{"compound": "a-InGaZnO (In:Ga:Zn = 2:1:2)", "system": "O atom (bonded to 1 In and 3 Zn; 3.63 Å from the defect) at interstitial H (charge +1; as a hydroxyl; nearest metals Zn at 2.5 Å, In at 2.6 Å, In at 2.7 Å, Zn at 2.9 Å and In at 3.1 Å)", "method": "LAK on r²SCAN geometries", "remark": "such values missed their lab check; a learned potential made the glass", "¹⁷O quadrupolar coupling constant C_Q [MHz]": -3.33}
{"compound": "amorphous gallium-zinc oxide (1:1 Ga:Zn)", "system": "O atom (bonded to 2 Ga and 1 Zn at 1.83 to 1.98 Å) (the higher in coupling of 2 such), defect-free, melt-quenched sample 6", "method": "r²SCAN", "remark": "such values missed their lab check; a learned potential made the glass", "¹⁷O quadrupolar coupling constant C_Q [MHz]": 4.83, "asymmetry η_Q of the quadrupole coupling tensor": 0.73}
{"compound": "amorphous indium-zinc oxide (5:1 In:Zn)", "system": "O atom (bonded to 3 In; 2.67 Å from the defect) at interstitial H (charge -1; as H on metal; nearest metals In at 1.7 Å, In at 1.8 Å, In at 2.7 Å, Zn at 3.4 Å and Zn at 3.6 Å)", "method": "HSE06 on r²SCAN geometries", "remark": "such values missed their lab check; a learned potential made the glass; usually not the lowest form at this charge", "¹⁷O quadrupolar coupling constant C_Q [MHz]": 5.86}
{"compound": "amorphous In-Ga-Zn oxide (In:Ga:Zn = 4:1:1)", "system": "O atom (bonded to 3 In and 1 Zn; 2.80 Å from the defect) at an O vacancy (charge +2; the missing O was bonded to 2 In and 1 Ga; nearest metals Ga at 2.2 Å, In at 2.3 Å, In at 2.4 Å, Zn at 3.0 Å and In at 3.0 Å)", "method": "r²SCAN", "remark": "such values missed their lab check; a learned potential made the glass; includes a lasting rearrangement of the glass", "¹⁷O quadrupolar coupling constant C_Q [MHz]": -2.91, "asymmetry η_Q of the quadrupole coupling tensor": 0.22}
{"compound": "a-InGaZnO (In:Ga:Zn = 2:3:1)", "system": "O atom (bonded to 2 In, 1 Ga and 1 Zn; 3.14 Å from the defect) at interstitial H (charge +1; as a hydroxyl; nearest metals Ga at 2.3 Å, Ga at 2.5 Å, Ga at 2.5 Å, Ga at 2.9 Å and Zn at 3.0 Å)", "method": "HSE06 on r²SCAN geometries", "remark": "such values missed their lab check; a learned potential made the glass; includes a lasting rearrangement of the glass", "¹⁷O quadrupolar coupling constant C_Q [MHz]": -3.35}
{"compound": "a-InGaZnO (In:Ga:Zn = 3:2:1)", "system": "O atom (bonded to 3 In and 1 Zn at 2.04 to 2.26 Å), defect-free, melt-quenched sample 6", "method": "r²SCAN", "remark": "such values missed their lab check; a learned potential made the glass; the sign means little, as η is near 1", "¹⁷O quadrupolar coupling constant C_Q [MHz]": 1.93, "asymmetry η_Q of the quadrupole coupling tensor": 0.98}
{"compound": "amorphous InGaZnO4", "system": "O atom (bonded to 2 Ga and 1 Zn; 3.25 Å from the defect) at an O vacancy with one H 2.2 Å away (charge -1; as H on metal; the missing O was bonded to 1 Ga and 2 Zn; the metals nearest to the vacant site are Zn at 1.6 Å, Ga at 1.7 Å, Zn at 1.7 Å, Zn at 2.7 Å and Zn at 3.3 Å)", "method": "r²SCAN", "remark": "such values missed their lab check; a learned potential made the glass; it may ionize in a larger cell; metals trap two of the electrons, and in HSE06 such forms are almost never as stable as charge +1", "¹⁷O quadrupolar coupling constant C_Q [MHz]": 4.76, "asymmetry η_Q of the quadrupole coupling tensor": 0.19}
{"compound": "amorphous indium-gallium oxide (3:1 In:Ga)", "system": "O atom (bonded to 3 In and 1 Ga; 2.37 Å from the defect) at interstitial H (charge +1; as a hydroxyl; nearest metals In at 2.4 Å, In at 2.6 Å, Ga at 2.8 Å, In at 2.8 Å and In at 3.0 Å)", "method": "r²SCAN", "remark": "such values missed their lab check; a learned potential made the glass; includes a lasting rearrangement of the glass", "¹⁷O quadrupolar coupling constant C_Q [MHz]": 3.08, "asymmetry η_Q of the quadrupole coupling tensor": 0.48}